Computed values

With DFT (PBEsol), we obtain for a thin (11-20)-oriented layer of Sc2Ag2C (about 10 Å thick, orientation given in the ordered crystal's axes, with lutetium in place of the outermost scandium) an average nearest-neighbour interatomic distance of 2.402 angstrom, a vertical height h between the lowest and highest atoms of 8.387 angstrom and a shortest interatomic distance between a substituted site and the remainder of the film of 2.215 angstrom.

Calculations on the (010) surface of PtNiCu2Al6 in Cm (6.2 Å film) with r2SCAN meta-GGA yield a surface formation energy of 1.47 J m-2.

With r2SCAN meta-GGA, we obtain for Au substituting for Pd (site 2 of 2) in D022 TaPd3 in I4/mmm (1 in 27) a density of states within about 0.4 eV of the Fermi energy of 0.374 states/eV per atom.

Calculations on the (110) surface of CaYCu2Ga4 in Amm2 (8.9 Å film) with HSE06 hybrid DFT yield a calculated VBM–CBM gap of 0.00 eV.

Calculations on In2GaP2Sb in Imm2 with HSE06 hybrid DFT yield a calculated largest energy gap near the Fermi level of 1.036 eV and a calculated gap between the highest occupied and lowest unoccupied levels of 1.036 eV.

Calculations on HfZr4Zn in P4/mmm with SOGGA yield a density of states within about 0.2 eV of the Fermi energy of 1.327 states/eV per atom.

With DFT (PBEsol), we obtain for a neutral Br vacancy in a sheet of LuH2Br (32-atom cell) an E_vac − E_VBM of 3.82 eV.

With HSE06 hybrid DFT, we obtain for V4Rh(001) in C2/m (10.5 Å thick film) a density of states within about 0.2 eV of the Fermi energy of 0.709 states/eV per atom.

With r2SCAN meta-GGA, we obtain for MgBeC in F-43m an electron effective mass m* of 0.29 m_0.

With r2SCAN meta-GGA, we obtain for an indium-on-silicon substitution (In(Si)) (next to 2 Nb, 9 Si and 3 Ta) in TaNb2Si6 in C222 (1-in-24 replacement) a density of states within about 0.4 eV of the Fermi energy of 0.296 states/eV per atom.

Calculations on Mo substituting for Pd (site 1 of 4) in Pd20Te7 in R-3 (1 in 20) with HSE06 hybrid DFT yield a ΔE_sub of 2.00 eV.

With r2SCAN meta-GGA, we obtain for an arsenic-on-germanium substitution (As(Ge)) in ordered Ge0.25Si0.75 in Pmm2 (1-in-8 replacement) a lattice parameter a of 3.862 angstrom, a unit-cell parameter b of 6.383 angstrom, a c-axis length of 6.720 angstrom, a ⟨dNN⟩ (dopant site, 4-fold coordination) of 2.451 angstrom and a per-atom volume change ΔV/V0 of 0.070 %.